DFT results

r2SCAN+rVV10 run on ordered LiInTe1.5Se0.5 [C2, no. 5] finished: magnitude of the In quadrupole coupling constant = 21.5 MHz, highest-frequency In NQR line = 3.56 MHz, Vzz at the Se nucleus = -22.6 ×10²¹ V/m², asymmetry parameter η of the Se EFG tensor = 0.74
r2SCAN+U run on CuF8Ni2Sr [Cmmm, no. 65] finished: magnitude of the Cu quadrupole coupling constant = 143 MHz, highest-frequency Cu NQR line = 71.4 MHz, Vzz at the Ni nucleus = -1.07 ×10²¹ V/m², asymmetry parameter η of the Ni EFG tensor = 0.17, magnitude of the Ni quadrupole coupling constant = 4.17 MHz, highest-frequency Ni NQR line = 2.10 MHz
r²SCAN run on Al6PdSr2Zn [R-3, no. 148] finished: magnitude of the Pd quadrupole coupling constant = 14.0 MHz, highest-frequency Pd NQR line = 4.19 MHz, Vzz at the Zn nucleus = -1.35 ×10²¹ V/m², asymmetry parameter η of the Zn EFG tensor = 0.00, magnitude of the Zn quadrupole coupling constant = 4.00 MHz, highest-frequency Zn NQR line = 1.20 MHz
r2SCAN+rVV10 run on K2LiP2Sc [Ibam, no. 72] finished: magnitude of the Li quadrupole coupling constant = 0.103 MHz, highest-frequency Li NQR line = 0.053 MHz, Vzz at the Sc nucleus = 3.12 ×10²¹ V/m², asymmetry parameter η of the Sc EFG tensor = 0.90, magnitude of the Sc quadrupole coupling constant = 16.6 MHz, highest-frequency Sc NQR line = 3.24 MHz
r²SCAN run on BaCu2GeS4 [I-42m, no. 121] finished: magnitude of the Cu quadrupole coupling constant = 26.7 MHz, highest-frequency Cu NQR line = 13.4 MHz, Vzz at the Ge nucleus = -1.06 ×10²¹ V/m², asymmetry parameter η of the Ge EFG tensor = 0.00, magnitude of the Ge quadrupole coupling constant = 5.04 MHz, highest-frequency Ge NQR line = 0.841 MHz
r²SCAN run on CuFrS4Y2 [Cmcm, no. 63] finished: magnitude of the Cu quadrupole coupling constant = 18.0 MHz, highest-frequency Cu NQR line = 9.12 MHz
r²SCAN run on Ca2NiCu [P21/m] finished: magnitude of the Cu quadrupole coupling constant = 14.9 MHz, highest-frequency Cu NQR line = 8.37 MHz
r²SCAN run on NiSSb [P2_1/c, no. 14] finished: magnitude of the Sb quadrupole coupling constant = 379 MHz, highest-frequency Sb NQR line = 111 MHz, Vzz at the S nucleus = 5.56 ×10²¹ V/m², asymmetry parameter η of the S EFG tensor = 0.67, magnitude of the S quadrupole coupling constant = 9.34 MHz, highest-frequency S NQR line = 5.00 MHz